Simulation summary

Within r2SCAN meta-GGA, Ta$_{2}$Co$_{2}$SiGe in Pm, #6 (fixed Ta$_{2}$Pt$_{2}$SiGe cell) (remark: doubtful: the result may have an error that comes from the set-up or the analysis) is found to have a mean distance from the Co site to its first shell of neighbours of 2.777 Å. La4Co4AlGa in C2 was studied in DFT (PBEsol), where its mean distance from the Co site to its first shell of neighbours equals 2.741 Å.